DFT results

| formula | system | functional | remark | result |
|---|---|---|---|---|
| 4H-carborundum | B_Si–O_C center, 4H polytype, charge +1, Cs symmetry, local vibrational mode: the highest of 2, mostly of atoms other than the defect's B and O, in a phonon gap | HSE06 at r²SCAN's lattice | its lab check passed, but had no case like this | vibrational frequency in the harmonic approximation 705 1/cm |
| reaction HfH(NH2)CpCl* → Hf(NH2)CpCl* + H* on Hf/N-terminated HfN(100) | - | rev-vdW-DF2 | this method puts whole depositions too far uphill | ΔE_rxn (species adsorbed separately) 0.77 eV |
| Ga vacancy (V_Ga) near the heterojunction of pseudomorphic Al0.5Ga0.5N with GaN(0001) | Al0.5Ga0.5N side, 1.6 Å from interface 1, adjacent GaN (0001) with Ga polarity, 4 N bonded site | HSE06 | one site in one model; the defect moves or rebonds away from this site; this method missed its lab check | +3/0 trap level above the GaN valence band edge 0.73 eV; energy from the +3/0 defect transition level up to the GaN CBM 2.49 eV; +3/0 trap level above the Al0.5Ga0.5N valence band edge 1.05 eV; energy from the +3/0 defect transition level up to the Al0.5Ga0.5N CBM 3.10 eV |
| ordinary Si-Si bond close to the interface of SiO2 with Si0.75Ge0.25(001) coherently strained to Si | 1.5 Å into the Si0.75Ge0.25 from interface 1, total charge 0, reaction: Si-Si + HF → Si-F + H-Si | HSE06 | one path at one site in one model; not checked against measurements | total-energy change from initial to final state -1.64 eV |
| substrate-free HfO2 film 6 cation layers thick, cut parallel to the (001) plane of the antipolar Pbca crystal | 10.0 × 5.2 × 5.0 Å indexing cell, bare, 1 Hf replaced by La and 1 H in interstitial sites per 52 Å² cell, dopants in the second cation layer | PBEsol on r²SCAN+rVV10 geometries | not checked against measurements; includes a move of the H to the surface | solution energy relative to hexagonal La2O3, H2O and monoclinic HfO2 -0.568 eV per La; doping-induced shift of the dopant-side vacuum level relative to the far-side vacuum level -0.92 eV |
| diamond-structure Si (Fd-3m) in which Ti replaces 0.781% of the atoms (N_Ti = 3.9×10²⁰ cm⁻³) | periodic neutral impurities, r2SCAN lattice of the undoped host, spin-orbit coupling neglected | TASK on r²SCAN geometries | not checked against measurements | mean position above Ev of the Ti d level in the conduction band 1.49 eV; lower edge of the Ti d level in the conduction band relative to the VBM 0.97 eV; upper edge of the Ti d level in the conduction band relative to the VBM 2.21 eV; degree of filling of the Ti d-derived band lying in the conduction band 0.0 %; Ti contribution to the Ti d-derived level in the conduction band 53 % |
| amorphous In-Ga-Zn oxide (In:Ga:Zn = 3:1:1) | O atom (bonded to 3 In and 1 Zn; 2.93 Å from the defect) at an O vacancy holding two H (charge 0; as two H on metals; the missing O was bonded to 2 In and 1 Ga; nearest metals In at 1.8 Å, Ga at 2.0 Å, In at 2.9 Å, Zn at 3.1 Å and In at 3.3 Å) | r2SCAN | such values missed their lab check; a learned potential made the glass; includes a lasting rearrangement of the glass | ¹⁷O QCC (C_Q) -3.67 MHz; ηQ 0.77 |
| a-InGaO (In:Ga = 1:5) | H atom (of a hydroxyl; nearest O at 0.977 and 1.95 Å; its O has Ga at 1.90 Å (which has 4 O), Ga at 2.06 Å (5 O)) at interstitial H (charge +1; as a hydroxyl; nearest metals Ga at 2.4 Å, Ga at 2.6 Å, Ga at 2.9 Å, Ga at 2.9 Å and In at 3.1 Å) | r2SCAN | such values missed their lab check, which had only other elements; a learned potential made the glass; includes a lasting rearrangement of the glass | ²H quadrupole coupling constant C_Q 0.257 MHz; ηQ 0.05 |